Simulation summary

1. KNOF2 (Pnma, orthorhombic): SevenNet-0 (machine-learned potential) (remark: doubtful: it relaxed to a cell whose proportions differ from the given one's by over 8%) ΔH_f -1.4 eV atom⁻¹
2. TaMoAs2 (P-3m1, trigonal): DFT-r2SCAN ΔH_f -0.4 eV atom⁻¹
3. Zr2Si (I4/mmm): rVV10 (remark: doubtful: it includes the strain energy of another functional's geometry) ΔH_f -0.6 eV atom⁻¹ [measured: Zr2Si (I4/mcm): formation enthalpy -210 kJ/mol (298 K)]
4. KBiSTe (R3m): DFT-r2SCAN ΔH_f -0.8 eV atom⁻¹